DFT results

Within an optimally tuned hybrid (PBE-based), ScY2H3Te3 (P-62m, no. 189) is found to have a tuned short-range Fock exchange fraction α of 29.4 % and a WF spread Ω for the orbital used to tune the hybrid of 3.39 Å².